Calculated properties

Q: What does rev-vdW-DF2 give for atomic P adsorbed on Mo(321)?
A: The d(P_ads–Mo_surf), shortest is 2.47 Å.

Task: estimate the rev-vdW-DF2 result for PF$_{2}$(ads) on Mo$_{5}$Si$_{3}$(110) with Si termination.
Answer: d(P_ads–Mo_surf), shortest 2.35 Å and d(F–P) in the adsorbate 1.60 Å